Relaxed structures from a DFT study of an ordered alloy with Sn on 1 of 16 C sites in C (Fd-3m); neutral C15Sn cell of symmetry F-43m, in tension along [111]

They can include metastable forms, forms that only their symmetry keeps from distorting, and reference structures, such as a clean host or a free molecule. Many lattices were held, and may come from another functional.

The crystal with its guest (C15Sn), relaxed in r2SCAN with the lattice free:
{"group": "F-43m", "cell": {"a": 7.629}, "sites": [["C", "4c", 0.25, 0.25, 0.25], ["C", "16e", 0.1079, 0.1079, 0.6079], ["C", "16e", 0.1275, 0.1275, 0.1275], ["C", "24f", 0, 0, 0.26], ["Sn", "4d", 0.25, 0.25, 0.75]]}

The crystal with its guest (C15Sn), relaxed in r2SCAN with its tensile strain held at 8.75% and its other strains free:
{"group": "R3m", "cell": {"a": 5.268, "c": 14.371}, "sites": [["C", "3a", 0, 0, 0.3809], ["C", "3a", 0, 0, 0.4996], ["C", "3a", 0, 0, 0.8526], ["C", "9b", 0.0014, 0.5007, 0.4945], ["C", "9b", 0.0346, 0.5173, 0.3844], ["C", "9b", 0.1673, 0.3346, 0.1976], ["C", "9b", 0.1717, 0.3435, 0.3506], ["Sn", "3a", 0, 0, 0.9856]]}

The crystal with its guest (C15Sn), relaxed in r2SCAN with its tensile strain held at 11.25% and its other strains free:
{"group": "R3m", "cell": {"a": 5.182, "c": 14.701}, "sites": [["C", "3a", 0, 0, 0.1506], ["C", "3a", 0, 0, 0.4829], ["C", "3a", 0, 0, 0.6332], ["C", "9b", 0.0022, 0.5011, 0.142], ["C", "9b", 0.0031, 0.5016, 0.5058], ["C", "9b", 0.0045, 0.5022, 0.9743], ["C", "9b", 0.1819, 0.3639, 0.949], ["Sn", "3a", 0, 0, 0.0198]]}

The crystal with its guest (C15Sn), relaxed in r2SCAN with its tensile strain held at 13.75% and its other strains free:
{"group": "R3m", "cell": {"a": 5.156, "c": 15.031}, "sites": [["C", "3a", 0, 0, 0.3662], ["C", "3a", 0, 0, 0.5184], ["C", "3a", 0, 0, 0.8487], ["C", "9b", 0.029, 0.5145, 0.3844], ["C", "9b", 0.1675, 0.3351, 0.1887], ["C", "9b", 0.1686, 0.3372, 0.3623], ["C", "9b", 0.169, 0.3381, 0.8275], ["Sn", "3a", 0, 0, 0.9782]]}

The crystal with its guest (C15Sn), relaxed in PBEsol with its tensile strain held at 8.75% and its other strains free:
{"group": "R3m", "cell": {"a": 5.256, "c": 14.323}, "sites": [["C", "3a", 0, 0, 0.1477], ["C", "3a", 0, 0, 0.5003], ["C", "3a", 0, 0, 0.6192], ["C", "9b", 0.0011, 0.5005, 0.1352], ["C", "9b", 0.0091, 0.5045, 0.9835], ["C", "9b", 0.1671, 0.3341, 0.8387], ["C", "9b", 0.1843, 0.3685, 0.9487], ["Sn", "3a", 0, 0, 0.0144]]}

The crystal with its guest (C15Sn), relaxed in PBEsol with its tensile strain held at 11.25% and its other strains free:
{"group": "R3m", "cell": {"a": 5.177, "c": 14.653}, "sites": [["C", "3a", 0, 0, 0.1509], ["C", "3a", 0, 0, 0.4831], ["C", "3a", 0, 0, 0.6331], ["C", "9b", 0.0016, 0.5008, 0.142], ["C", "9b", 0.0035, 0.5017, 0.5059], ["C", "9b", 0.0036, 0.5018, 0.9746], ["C", "9b", 0.1822, 0.3645, 0.9486], ["Sn", "3a", 0, 0, 0.0197]]}

The crystal with its guest (C15Sn), relaxed in PBEsol with its tensile strain held at 13.75% and its other strains free:
{"group": "R3m", "cell": {"a": 5.153, "c": 14.982}, "sites": [["C", "3a", 0, 0, 0.1517], ["C", "3a", 0, 0, 0.4813], ["C", "3a", 0, 0, 0.6338], ["C", "9b", 0.0016, 0.5008, 0.1446], ["C", "9b", 0.0027, 0.5014, 0.9714], ["C", "9b", 0.0049, 0.5024, 0.5062], ["C", "9b", 0.1813, 0.3626, 0.9482], ["Sn", "3a", 0, 0, 0.0219]]}

The crystal with its guest (C15Sn), relaxed in RPBE with its tensile strain held at 8.13% and its other strains free:
{"group": "R3m", "cell": {"a": 5.322, "c": 14.409}, "sites": [["C", "3a", 0, 0, 0.1472], ["C", "3a", 0, 0, 0.5006], ["C", "3a", 0, 0, 0.6192], ["C", "9b", 0.0016, 0.5008, 0.1351], ["C", "9b", 0.0102, 0.5051, 0.9837], ["C", "9b", 0.1677, 0.3353, 0.8387], ["C", "9b", 0.1846, 0.3692, 0.949], ["Sn", "3a", 0, 0, 0.0134]]}

The crystal with its guest (C15Sn), relaxed in RPBE with its tensile strain held at 10.63% and its other strains free:
{"group": "R3m", "cell": {"a": 5.233, "c": 14.742}, "sites": [["C", "3a", 0, 0, 0.1506], ["C", "3a", 0, 0, 0.4835], ["C", "3a", 0, 0, 0.6331], ["C", "9b", 0.0026, 0.5013, 0.1417], ["C", "9b", 0.0026, 0.5013, 0.5058], ["C", "9b", 0.0045, 0.5022, 0.9749], ["C", "9b", 0.1824, 0.3648, 0.9488], ["Sn", "3a", 0, 0, 0.0192]]}

The crystal with its guest (C15Sn), relaxed in RPBE with its tensile strain held at 13.13% and its other strains free:
{"group": "R3m", "cell": {"a": 5.205, "c": 15.075}, "sites": [["C", "3a", 0, 0, 0.3662], ["C", "3a", 0, 0, 0.5182], ["C", "3a", 0, 0, 0.8487], ["C", "9b", 0.0299, 0.515, 0.3847], ["C", "9b", 0.1677, 0.3353, 0.1887], ["C", "9b", 0.1684, 0.3368, 0.362], ["C", "9b", 0.169, 0.3379, 0.8273], ["Sn", "3a", 0, 0, 0.9787]]}
